DFT (LDA) predicts that PtFe2 [Fm-3m] has an energy of formation of 0.56 eV per atom.

hybrid DFT (HSE06) predicts that Cd2HgSeTe2 [Cm, no. 8] has an energy of formation of -0.53 eV per atom.

r2SCAN+D3(BJ)-ATM gives Cs2CaS2 [Ibam] an energy of formation of -1.74 eV per atom.

PET-OMat-S (machine-learned potential) gives AuCaHg3 [I4mm, no. 107] an energy of formation of -0.31 eV per atom.

hybrid DFT (HSE06) predicts that Na2SnCl5F [Cm] has an energy of formation of -1.63 eV per atom.

r2SCAN+D3(BJ) predicts that AgZnGaSe3 [Cm] has an energy of formation of -0.60 eV per atom.

hybrid DFT (HSE06) gives AlAs2Ga4InSb4 [C2, no. 5] an energy of formation of -0.30 eV per atom.

r2SCAN+rVV10 predicts that CuNiSc [Cmcm, no. 63] has an energy of formation of -0.36 eV per atom.

rMS-RPBEl gives Mn3Pd [Pm-3m, no. 221] (remark: doubtful) an energy of formation of 0.22 eV per atom.

r2SCAN+SOC predicts that Al2AsGa2Sb3 [P3m1, no. 156] has an energy of formation of -0.26 eV per atom.

hybrid DFT (HSE06) gives AlO4Sr2 [I4/mmm, no. 139] an energy of formation of -2.60 eV per atom.

r2SCAN+rVV10 gives Pt3Ti2 [C2/m, no. 12] an energy of formation of -0.97 eV per atom.

DFT-PBEsol gives CuNi2Pt2Ru3 [Fmmm, no. 69] an energy of formation of 0.13 eV per atom.

DFT (LDA) predicts that CeCuOS [P4/nmm, no. 129] (remark: doubtful: it includes the strain energy of another functional's geometry) has an energy of formation of -2.14 eV per atom.

r2SCAN-L gives Mg6O5Se [P31m, no. 157] an energy of formation of -2.50 eV per atom.

DFT-PBEsol gives BaSc2Mg [Fm-3m] an energy of formation of 0.32 eV per atom.